First-principles data

1. dried amorphous SiO2, with strained, exposed Si and 1.4 free OH per nm², C atom (in C4H10Al; bonded to 2 H, C and Al; one of 2 alike) of reacted AlEt3 (split into C4H10Al (on O) and C2H5 (on Si)), coverage 0.69 per nm²: PBEsol ΔSCF on r2SCAN+rVV10 geometries (remark: not checked against measurements; one small patch, and a learned potential made the glass; the surface is metastable, as it has a lower form; other products may be lower) ΔEB(C 1s) with C bonded to 2 H, C and Al in gas-phase AlEt3 as zero -0.23 eV
2. amorphous Al2O3 with 7.2 OH/nm², Mo(CO)6 adsorbed on a full inhibitor layer of CF3COOH (bound by CF3COOH + OH* → C2O2F3* + H2O; 3.6 per nm²), in-plane cell area 1.11 nm², pressure of the gas 10 Pa: transition-state theory on HSE06-D3(BJ)//r2SCAN+rVV10 (remark: not checked against measurements; one patch of a glass that a learned potential made; the slab has a lower form; with estimated vibrations) log10(equilibrium coverage) of the molecularly adsorbed species at 250 °C, as a fraction of sites and with reactions neglected -8.2
3. monoclinic gallium sesquioxide, V_{Ga}-Al_{Ga} pair, charge -1, spin 1, on the Ga site with 4 O at a mean 1.84 Å and the Ga site with 4 O at a mean 1.84 Å, about C2h symmetry, nucleus: Ga with 4 O at 1.82 to 1.88 Å, 3.23 Å from the atom with the most spin, mean of 4 alike: HSE06 (remark: the isotropic part lacks core polarization) smallest-magnitude principal value of the ⁶⁹Ga hyperfine tensor -1.16 MHz, gallium-69 hyperfine parameter along the principal axis of second-strongest coupling -1.73 MHz, gallium-69 hyperfine parameter along the principal axis of strongest coupling -1.80 MHz
4. Ge (Fd-3m), ordered alloy with Si on 1 of 2 Ge sites, neutral GeSi cell of symmetry F-43m, in shear on (111) along [11-2], other stresses relaxed: RPBE (remark: not checked against measurements; earlier instabilities weren't tested) theoretical shear strength at the first true-stress peak 6.55 GPa, γ_eng at τ_peak 29.9 %, solute-induced relative change in the ideal shear strength (ISS) of the host 32.6 %
5. amorphous In-Ga-Zn oxide (In:Ga:Zn = 1:1:2), Zn atom (neighbours O at 1.89, 1.92 and 1.94 Å; H at 1.75 Å; nearest metal Ga at 2.92 Å; 1.75 Å from the defect) at an O vacancy holding one H (charge +1; as H on metal; the missing O was bonded to 2 In and 2 Zn; nearest metals Zn at 1.9 Å, In at 2.1 Å, In at 2.5 Å, Zn at 3.0 Å and Ga at 3.4 Å): r2SCAN (remark: such values missed their lab check; a learned potential made the glass) zinc-67 quadrupolar coupling C_Q 19.7 MHz, asymmetry parameter of the nuclear quadrupole interaction 0.49
6. gas-phase reaction Al(N(CH3)2)2I → Al(N(CH3)2)2 + I: r2SCAN-D4//PBE0-D3(BJ) (remark: not checked against measurements) molar reaction enthalpy at 298 K 345.8 kJ mol⁻¹
7. intermediate in the aqueous cleavage of the Ge-Si bond of GeH2(OH)-SiH3 (a cluster model of SiGe) by water, 3 further explicit waters, in pure water, direct path with no adduct; at this point: with the bond broken and a new group on the center: B3LYP-D4/C-PCM Ge–Si distance to the leaving group 4.320 angstrom
8. rupture of the Si–N linkage upon OH⁻ attack on SiF3–NHSiH3 (a molecular model of silicon nitride) in aqueous media, associative attack at 1 molar etchant, with 3 more water molecules included explicitly: ωB97M-V/SMD//B3LYP-D4 (remark: this method missed its lab check; ωB97M-V's Si-N barriers are far below those from measured etch rates) ΔG‡ component at 25 °C from the electronic energy in vacuum 100.4 kJ mol⁻¹, solvation contribution to the Gibbs free energy of activation (implicit solvent, 25 °C) -21.5 kJ mol⁻¹, zero-point vibrational energy (ZPVE) contribution to the Gibbs energy of activation at 25 °C -14.8 kJ mol⁻¹, thermal contribution to the activation enthalpy (excluding zero-point energy) at 25 °C -1.3 kJ mol⁻¹, entropy term (-TΔS) of the free energy barrier at 25 °C 1.6 kJ mol⁻¹